## La₂Cu₄AlSn₃ (C222), Ga dopant on a Sn site (Ga(Sn)) (4-fold site), site fraction 1/9
MACE-MPA-0 (machine-learned potential) results
substitutional energy: -0.01 eV

## Sc8P3S4O (R-3m), I substituting for S (site 1 of 2), 1 in 8
LDA results
remark: doubtful: it includes the strain energy of another functional's geometry
substitutional energy: 1.68 eV

## Cu₅Sn (F4̄3m), Zn dopant on a Sn site (Zn(Sn)), site fraction 1/4
LDA results
remark: doubtful: it includes the strain energy of another functional's geometry
substitutional energy: 0.38 eV

## wolframite NiWO₄, Al dopant on a Ni site (Al(Ni)), site fraction 1/4
AM05 results
remark: not the ground state; doubtful: it includes the strain energy of another functional's geometry
substitutional energy: -5.21 eV

## AgCu₂ (Fd3̄m), In dopant on an Ag site (In(Ag)), site fraction 1/8
HSE06 results
remark: doubtful: it includes the strain energy of another functional's geometry
substitutional energy: -0.34 eV

## Sc₃Rh₄Ga (R3̄m), Cd dopant on a Ga site (Cd(Ga)), site fraction 1/4
HSE06 results
substitutional energy: 1.20 eV

## D03 Fe₃Ge, Cd dopant on a Fe site (Cd(Fe)) (next to 8 Fe), site fraction 1/24
N12 results
remark: doubtful: it includes the strain energy of another functional's geometry
substitutional energy: 2.37 eV

## wolframite InTaO₄, Al dopant on an In site (Al(In)), site fraction 1/8
MACE-MPA-0 (machine-learned potential) results
substitutional energy: -2.84 eV

## La3Co2Ge4 (C2/m), Bi substituting for Ge (3-fold site), 1 in 12
LDA results
remark: doubtful: it includes the strain energy of another functional's geometry
substitutional energy: 0.88 eV

## Cs₂SnSb₂ (C2/c), Si dopant on a Sb site (Si(Sb)), site fraction 1/12
MACE-MPA-0 (machine-learned potential) results
substitutional energy: 1.35 eV

## Ti₆Ru₅Ir (Immm), Mn dopant on a Ti site (Mn(Ti)) (next to 2 Ir and 6 Ru), site fraction 1/12
r2SCAN+rVV10 results
remark: doubtful: it includes the strain energy of another functional's geometry
substitutional energy: 0.85 eV

## Rb₃FeO₃ (C2/m), F dopant on an O site (F(O)) (5-fold site), site fraction 1/12
r2SCAN+rVV10 results
substitutional energy: -0.87 eV

## wurtz-stannite MgCu₂SiSe₄, Re dopant on a Si site (Re(Si)), site fraction 1/4
r2SCAN results
substitutional energy: 2.82 eV

## Au₃O₄ (P2₁/c), Ag dopant on an Au site (Ag(Au)) (site 2 of 2), site fraction 1/12
r2SCAN results
substitutional energy: -0.74 eV

## Sc₄Te₄Se (C2/m), Br dopant on a Te site (Br(Te)) (5-fold site), site fraction 1/12
LDA results
remark: doubtful: it includes the strain energy of another functional's geometry
substitutional energy: -0.48 eV

## WMo₃Se₈ (P6̄m2), Sc dopant on a W site (Sc(W)), site fraction 1/4
PET-OMat-S+D3(BJ) (machine-learned potential) results
substitutional energy: -0.91 eV

## ZrS₂ (P6₃mc), Hf dopant on a Zr site (Hf(Zr)), site fraction 1/8
r2SCAN+D3(BJ) results
substitutional energy: -0.02 eV

## akimotoite (MgSiO3) (R-3), Re substituting for Mg, 1 in 14
r2SCAN results
substitutional energy: 8.48 eV

## MgY₃Zn₄ (R3̄m), Mn dopant on a Mg site (Mn(Mg)), site fraction 1/4
PBEsol results
substitutional energy: 1.37 eV

## TaW2Mo3 (P4/mmm), Sn substituting for Ta, 1 in 4
rev-vdW-DF2 results
remark: doubtful: it includes the strain energy of another functional's geometry
substitutional energy: 1.25 eV

## Heusler LiRhGa₂, Ir dopant on a Rh site (Ir(Rh)), site fraction 1/8
r2SCAN+rVV10 results
substitutional energy: 0.21 eV

## Si₂GeSn (Fmm2), In dopant on a Si site (In(Si)), site fraction 1/16
WC results
remark: doubtful: it includes the strain energy of another functional's geometry
substitutional energy: 0.31 eV

## VRh6Al (P4/mmm), Au substituting for Rh (site 2 of 2), 1 in 24
r2SCAN results
substitutional energy: 0.52 eV

## MgPt₂Zn₂Ga₂ (R3̄m), Ni dopant on a Pt site (Ni(Pt)), site fraction 1/8
PBEsol results
substitutional energy: 0.96 eV

## GdInO₃ (P6₃cm), Ag dopant on an In site (Ag(In)), site fraction 1/6
HSE06 results
remark: doubtful: it includes the strain energy of another functional's geometry
substitutional energy: 4.97 eV

## K2TaRuO6 (Fm-3m), Ti substituting for Ta, 1 in 4
LDA results
remark: not the ground state; doubtful: it includes the strain energy of another functional's geometry
substitutional energy: 0.95 eV

## Ti₂W₇ (P3̄m1), Ta dopant on a W site (Ta(W)) (next to 4 Ti and 10 W), site fraction 1/28
r2SCAN+SOC results
remark: doubtful: it includes the strain energy of another functional's geometry
substitutional energy: 0.11 eV

## Hg₂Zn₃Se₅ (Cm), Cd dopant on a Zn site (Cd(Zn)) (site 1 of 3), site fraction 1/9
LDA results
remark: doubtful: it includes the strain energy of another functional's geometry
substitutional energy: 0.24 eV

## Sr₄Bi₂Sb (I4̄2d), Sn dopant on a Sb site (Sn(Sb)), site fraction 1/4
HSE06 results
substitutional energy: 1.31 eV

## HfRu₂FeC (P2/m), Nb dopant on a Hf site (Nb(Hf)), site fraction 1/6
PBEsol results
substitutional energy: 1.11 eV

## Pd₄In₃Al (P4/mmm), Mg dopant on an In site (Mg(In)) (next to 1 Al, 5 In and 8 Pd), site fraction 1/12
PBEsol results
substitutional energy: -0.64 eV

## RuNbO₄ (P4̄2₁m), Se dopant on an O site (Se(O)) (next to 1 Nb and 2 Ru), site fraction 1/16
r2SCAN+D3(BJ)-ATM results
substitutional energy: 4.21 eV